{"formula": "triclinic Ag4RuO5", "sg": "P-1", "xc": "r2SCAN", "formation energy [eV per atom]": -0.46}
{"formula": "rhombohedral Ca3SiSe5", "sg": "R-3m", "xc": "r2SCAN", "formation energy [eV per atom]": -1.61}
{"formula": "monoclinic La2(Te2O4)(SO4)2", "sg": "P21/c", "xc": "r2SCAN+rVV10", "formation energy [eV per atom]": -2.13}
{"formula": "tetragonal GeB2Se5", "sg": "P42/mcm", "xc": "r2SCAN+rVV10", "formation energy [eV per atom]": -0.12}
{"formula": "triclinic LaBi3O6", "sg": "P-1", "xc": "r2SCAN+rVV10", "formation energy [eV per atom]": -1.95}
{"formula": "tetragonal LiAgBeSiS4", "sg": "I-4", "xc": "r2SCANh", "formation energy [eV per atom]": -0.97}
{"formula": "ZrOs8B", "sg": "P-31m", "xc": "r2SCAN", "formation energy [eV per atom]": 0.06}
{"formula": "Cu2RhTiO6", "sg": "P-1", "xc": "r2SCAN", "formation energy [eV per atom]": -1.52}
{"formula": "orthorhombic WAsO4", "sg": "Pmm2", "xc": "r2SCAN+rVV10", "formation energy [eV per atom]": -1.76}
{"formula": "rhombohedral Nb2Mn3Be", "sg": "R-3m", "xc": "PBEsol", "formation energy [eV per atom]": -0.18}
{"formula": "Sc3GaO4", "sg": "P-3m1", "xc": "r2SCAN", "formation energy [eV per atom]": -2.95}
{"formula": "triclinic AuBO2", "sg": "P1", "xc": "r2SCAN", "formation energy [eV per atom]": -1.57}